Formula	Case	Functional	Remark	Result
short-circuited thin-film capacitor of (001)-oriented P4mm KNbO3 contacted by the SrO planes of two SrMoO3(001) electrodes	17 cation planes thick, ending in NbO2, cubic perovskite SrMoO3 strained to fit the film, started as one domain, polarity named as it started, planes counted from the interface that the polarization points away from	r²SCAN+rVV10	not checked against measurements; the film split into two opposed domains, so its polarization and field are only means	local density of states at the Fermi energy in cation plane 1 0.38 per eV per cation; local density of states at the Fermi energy in cation plane 2 0.0035 per eV per cation; local density of states at the Fermi energy in cation plane 3 0.22 per eV per cation; local density of states at the Fermi energy in cation plane 4 0.0032 per eV per cation; local density of states at the Fermi energy in cation plane 5 0.25 per eV per cation; local density of states at the Fermi energy in cation plane 6 0.0043 per eV per cation
shorted capacitor of tetragonal (P42/nmc) HfO2 (100) between RuAl(110) electrodes	8 cation planes thick, clamped to the polar phase's lattice, pseudocubic indices, fourfold axis in the plane along the polar phase's long axis, CsCl-type RuAl strained to fit the film, abrupt single-domain model, planes counted from an interface, mean of both sides	r²SCAN+rVV10	not checked against measurements; the film's middle turned polar	local density of states at the Fermi energy in cation plane 1 0.101 per eV per cation; local density of states at the Fermi energy in cation plane 2 0.00585 per eV per cation; local density of states at the Fermi energy in cation plane 3 0.00051 per eV per cation; local density of states at the Fermi energy in cation plane 4 3.65e-05 per eV per cation
shorted metal/ferroelectric/metal capacitor with P4mm BaTiO3 (001) on SrO-ended SrRuO3(001) (bottom) and under SrO-ended SrVO3(001) (top)	17 cation planes thick, ending in TiO2, cubic perovskite SrRuO3 and cubic perovskite SrVO3 strained to fit the film, abrupt single-domain model, polarized away from the top interface, reached by spontaneous reversal from the opposite polarity, planes counted from the interface that the polarization points away from	r²SCAN+rVV10	not checked against measurements	local density of states at the Fermi energy in cation plane 1 0.0069 per eV per cation; local density of states at the Fermi energy in cation plane 2 0.00013 per eV per cation; local density of states at the Fermi energy in cation plane 3 0.00032 per eV per cation; local density of states at the Fermi energy in cation plane 4 4.8e-06 per eV per cation; local density of states at the Fermi energy in cation plane 5 1.8e-05 per eV per cation; local density of states at the Fermi energy in cation plane 6 2.4e-07 per eV per cation
ferroelectric t-KNbO3(001) (P4mm) between (001)-oriented platinum plates with no voltage across them	N = 16 cation planes, terminations NbO2 (bottom) and KO (top), Pt electrodes, fcc, in-plane lattice set by the film, sharp interfaces, single domain, P toward the top interface, planes indexed from the interface that P points away from	r²SCAN+rVV10	not checked against measurements	local density of states at the Fermi energy in cation plane 1 0.17 per eV per cation; local density of states at the Fermi energy in cation plane 2 0.0054 per eV per cation; local density of states at the Fermi energy in cation plane 3 0.0086 per eV per cation; local density of states at the Fermi energy in cation plane 4 0.00014 per eV per cation; local density of states at the Fermi energy in cation plane 5 0.00070 per eV per cation; local density of states at the Fermi energy in cation plane 6 8.3e-06 per eV per cation
Ru/o-Hf0.5Zr0.5O2/Ru stack in short circuit ((111)-oriented Pca2_1 film, (0001)-oriented metal)	6 cation planes thick, ordered alloy, hcp Ru strained to fit the film, abrupt single-domain model, polarization counted from cubic fluorite, with Nb in place of the metal of the electrode's first plane at its top interface, polarized toward the top interface, planes counted from the interface that the polarization points away from	r²SCAN+rVV10	not checked against measurements; the film became distorted at an interface	local density of states at the Fermi energy in cation plane 1 0.088 per eV per cation; local density of states at the Fermi energy in cation plane 2 0.0052 per eV per cation; local density of states at the Fermi energy in cation plane 3 0.00029 per eV per cation; local density of states at the Fermi energy in cation plane 4 0.00038 per eV per cation; local density of states at the Fermi energy in cation plane 5 0.0084 per eV per cation; local density of states at the Fermi energy in cation plane 6 0.15 per eV per cation
a shorted capacitor of polar (Pca21) Hf0.5Zr0.5O2 (001) between Cr(110) electrodes	8 cation planes thick, ordered alloy, bcc Cr strained to fit the film, abrupt single-domain model, polarization counted from cubic fluorite, planes counted from the interface that the polarization points away from	r²SCAN+rVV10	not checked against measurements; the electrode is strained by up to 5.4%	local density of states at the Fermi energy in cation plane 1 0.10 per eV per cation; local density of states at the Fermi energy in cation plane 2 0.0066 per eV per cation; local density of states at the Fermi energy in cation plane 3 0.00029 per eV per cation; local density of states at the Fermi energy in cation plane 4 2.6e-05 per eV per cation; local density of states at the Fermi energy in cation plane 5 4.8e-05 per eV per cation; local density of states at the Fermi energy in cation plane 6 0.00065 per eV per cation
wurtzite-phase Al0.67Sc0.33N (0001) layer between two grounded Ru (0001) contacts	8 cation planes thick, ordered alloy with zigzag chains of the rarer cation, hcp Ru strained to fit the film, abrupt single-domain model, with 1/3 N added for each outermost cation at its top interface, polarized away from the top interface, planes counted from the interface that the polarization points away from	r²SCAN+rVV10	not checked against measurements	local density of states at the Fermi energy in cation plane 1 0.020 per eV per cation; local density of states at the Fermi energy in cation plane 2 0.0036 per eV per cation; local density of states at the Fermi energy in cation plane 3 0.00033 per eV per cation; local density of states at the Fermi energy in cation plane 4 0.00013 per eV per cation; local density of states at the Fermi energy in cation plane 5 0.00040 per eV per cation; local density of states at the Fermi energy in cation plane 6 0.0015 per eV per cation
a shorted capacitor of polar (Pca21) ZrO2 (001) between Mo(110) electrodes	8 cation planes thick, bcc Mo strained to fit the film, abrupt single-domain model, polarization counted from cubic fluorite, with 1/2 F added for each outermost cation at its top interface, polarized toward the top interface, planes counted from the interface that the polarization points away from	r²SCAN+rVV10	not checked against measurements	local density of states at the Fermi energy in cation plane 1 0.079 per eV per cation; local density of states at the Fermi energy in cation plane 2 0.0046 per eV per cation; local density of states at the Fermi energy in cation plane 3 0.00024 per eV per cation; local density of states at the Fermi energy in cation plane 4 2.2e-05 per eV per cation; local density of states at the Fermi energy in cation plane 5 3.1e-05 per eV per cation; local density of states at the Fermi energy in cation plane 6 0.00037 per eV per cation
a shorted capacitor of polar (Pca21) Hf0.5Zr0.5O2 (001) between Ti-ended TiN(111) electrodes	8 cation planes thick, ordered alloy, rock-salt TiN strained to fit the film, abrupt single-domain model, polarization counted from cubic fluorite, polarized from bottom to top, with one added H atom between cation planes 5 and 6 from the bottom, one per 79 Å², neutral cell, planes counted from the interface that the polarization points away from	r²SCAN+rVV10	not checked against measurements; the film became distorted at an interface	local density of states at the Fermi energy in cation plane 1 0.23 per eV per cation; local density of states at the Fermi energy in cation plane 2 0.012 per eV per cation; local density of states at the Fermi energy in cation plane 3 0.0015 per eV per cation; local density of states at the Fermi energy in cation plane 4 0.00017 per eV per cation; local density of states at the Fermi energy in cation plane 5 0.00049 per eV per cation; local density of states at the Fermi energy in cation plane 6 0.0077 per eV per cation
WSi2(001)/Pca2_1-ZrO2(001)/WSi2(001) junction in short circuit with Si termination of both electrodes	8 cation planes thick, tetragonal WSi2 strained to fit the film, abrupt single-domain model, polarization counted from cubic fluorite, polarized from bottom to top, with one O moved from the film's outermost layer into the electrode at the top interface, one per 53 Å², neutral cell, planes counted from the interface that the polarization points away from	r²SCAN+rVV10	not checked against measurements	local density of states at the Fermi energy in cation plane 1 0.068 per eV per cation; local density of states at the Fermi energy in cation plane 2 0.0033 per eV per cation; local density of states at the Fermi energy in cation plane 3 0.00025 per eV per cation; local density of states at the Fermi energy in cation plane 4 2.2e-05 per eV per cation; local density of states at the Fermi energy in cation plane 5 2.8e-05 per eV per cation; local density of states at the Fermi energy in cation plane 6 0.00033 per eV per cation
MFM capacitor at V = 0 (film: Pca21 Hf0.5Zr0.5O2 (001), both electrodes: HfN (111) with Hf termination)	8 cation planes thick, ordered alloy, rock-salt HfN strained to fit the film, abrupt single-domain model, polarization counted from cubic fluorite, polarized from bottom to top, with one O moved from the film's outermost layer into the electrode at the bottom interface, one per 79 Å², neutral cell, planes counted from the interface that the polarization points away from	r²SCAN+rVV10	not checked against measurements; the electrode is strained by up to 5.3%; the film became distorted at an interface	local density of states at the Fermi energy in cation plane 1 0.26 per eV per cation; local density of states at the Fermi energy in cation plane 2 0.019 per eV per cation; local density of states at the Fermi energy in cation plane 3 0.0016 per eV per cation; local density of states at the Fermi energy in cation plane 4 0.00031 per eV per cation; local density of states at the Fermi energy in cation plane 5 0.0010 per eV per cation; local density of states at the Fermi energy in cation plane 6 0.016 per eV per cation
RuAl(110)/w-AlN(0001)/RuAl(110) heterostructure under short-circuit boundary conditions	8 cation planes thick, CsCl-type RuAl strained to fit the film, abrupt single-domain model, polarized from bottom to top, with one N vacancy in the outermost layer at the top interface, one per 83 Å², neutral cell, planes counted from the interface that the polarization points away from	r²SCAN+rVV10	not checked against measurements; the electrode is strained by up to 6.2%; an electrode reconstructed	local density of states at the Fermi energy in cation plane 1 0.011 per eV per cation; local density of states at the Fermi energy in cation plane 2 0.00083 per eV per cation; local density of states at the Fermi energy in cation plane 3 8.8e-05 per eV per cation; local density of states at the Fermi energy in cation plane 4 1.3e-05 per eV per cation; local density of states at the Fermi energy in cation plane 5 4.2e-05 per eV per cation; local density of states at the Fermi energy in cation plane 6 0.00029 per eV per cation